Computed values

At the HSE level, the neutral In(Se) defect (next to 2 Cr and 2 In) in In₂CrSe₄ (No. 74) (28 atoms per supercell, pure elements as reference) (remark: doubtful: it includes the strain energy of another functional's geometry) shows a defect formation energy of 1.97 eV.
According to r²SCAN, the neutral Cᵢ defect in SnGa₄Zn₃Ca₂ (No. 115) (30 atoms per supercell, pure elements as reference) has a defect formation energy of 2.55 eV.
According to GGA-PBEsol, a neutral N interstitial in Y2Pt3AlSi4 (P-4m2) (30-atom cell, from the pure elements) has a defect formation energy of 0.17 eV.
According to HSE, a neutral He interstitial in Ti3Ni4As4 (I-42m) (33-atom cell, from the pure elements) (remark: doubtful: it includes the strain energy of another functional's geometry) has a defect formation energy of 0.94 eV.
At the r²SCAN level, the neutral V(La) defect in Rh₂LaB₂N (No. 139) (30 atoms per supercell, pure elements as reference) shows a defect formation energy of 4.62 eV.
According to GGA-PBEsol, the neutral Sb(Ge) defect in Au₄GeSb₃ (No. 221) (32 atoms per supercell, pure elements as reference) has a defect formation energy of -0.43 eV.
According to r²SCAN, the neutral V(O) defect (4-fold site) in AlNiScO₄ (No. 74) (28 atoms per supercell, pure elements as reference) (remark: not the ground state) has a defect formation energy of 6.45 eV.
At the WC level, the neutral V(Ru) defect in SnRu₂Zr (No. 123) (32 atoms per supercell, pure elements as reference) (remark: doubtful: it includes the strain energy of another functional's geometry) shows a defect formation energy of 1.44 eV.
According to optB88-vdW, the neutral Ag(Au) defect in AgAuHf (No. 129) (24 atoms per supercell, pure elements as reference) (remark: doubtful: it includes the strain energy of another functional's geometry) has a defect formation energy of 0.80 eV.
According to HSE, the neutral Laᵢ defect in Ag₂Au₁₀La (No. 2) (26 atoms per supercell, pure elements as reference) (remark: doubtful: it includes the strain energy of another functional's geometry) has a defect formation energy of 1.56 eV.
At the LAK level, the neutral W(Mo) defect (site 2 of 3) in ordered W₀.₂₅Mo₀.₇₅Se₀.₅Te₁.₅ (No. 8) (24 atoms per supercell, pure elements as reference) (remark: doubtful: it includes the strain energy of another functional's geometry) shows a defect formation energy of 0.60 eV.
According to r²SCAN, the neutral Ag(Ti) defect in TiAg₂MgSe₄ (No. 82) (32 atoms per supercell, pure elements as reference) has a defect formation energy of 5.14 eV.
According to GGA-PBEsol, the neutral Co(Fe) defect in Co₅Fe₂Ti (No. 139) (32 atoms per supercell, pure elements as reference) has a defect formation energy of 0.17 eV.
At the PET-OMat-S (machine-learned potential) level, the neutral In(Co) defect in In₂CoSc₃ (No. 123) (24 atoms per supercell, pure elements as reference) shows a defect formation energy of 0.66 eV.
According to HSE, the neutral V(As) defect (site 1 of 5) in ordered In₀.₁₂₅Al₀.₈₇₅P₀.₁₂₅As₀.₈₇₅ (No. 8) (32 atoms per supercell, pure elements as reference) (remark: doubtful: it includes the strain energy of another functional's geometry) has a defect formation energy of 4.47 eV.
At the HSE level, a neutral Sr vacancy (next to 6 Ca and 8 Sr) in Sr3Ca4 (I4/mmm) (35-atom cell, Ca-rich) (remark: doubtful: it includes the strain energy of another functional's geometry) shows a defect formation energy of 0.91 eV.
At the HSE level, the neutral Cᵢ defect in TiNb₃C₂Ge₂ (No. 156) (32 atoms per supercell, pure elements as reference) (remark: doubtful: it includes the strain energy of another functional's geometry) shows a defect formation energy of 1.16 eV.
At the SG4 level, the neutral La(Ir) defect (site 3 of 3) in Ir₄TiLa₂P₃ (No. 115) (30 atoms per supercell, pure elements as reference) (remark: doubtful: it includes the strain energy of another functional's geometry) shows a defect formation energy of 4.39 eV.
According to GGA-PBEsol, the neutral V(Cd) defect (site 2 of 5) in ZnCd₅STe₅ (No. 25) (24 atoms per supercell, pure elements as reference) has a defect formation energy of 2.46 eV.
According to r²SCAN, the neutral V(Ti) defect (14-fold site) in ZnTi₄N₂ (No. 63) (42 atoms per supercell, pure elements as reference) has a defect formation energy of 3.49 eV.
At the r2SCAN+rVV10+SOC level, the neutral Pb(Br) defect in Pb₂GeBr₆ (No. 162) (27 atoms per supercell, pure elements as reference) (remark: doubtful) shows a defect formation energy of 2.89 eV.
At the HSE level, a neutral Ga vacancy (site 2 of 4) in InGa4BP6 (P1) (24-atom cell, from the pure elements) (remark: doubtful: it includes the strain energy of another functional's geometry) shows a defect formation energy of 4.70 eV.
According to PET-OMAD-S+D3(BJ) (machine-learned potential), the neutral P(In) defect (next to 4 Sb) in ordered In₀.₅Ga₀.₅P₀.₂₅Sb₀.₇₅ (No. 156) (32 atoms per supercell, pure elements as reference) has a defect formation energy of 1.02 eV.
At the HSE level, the neutral Zr(Pb) defect in PbZr₂O₂ (No. 139) (25 atoms per supercell, pure elements as reference) (remark: doubtful: it includes the strain energy of another functional's geometry) shows a defect formation energy of 1.48 eV.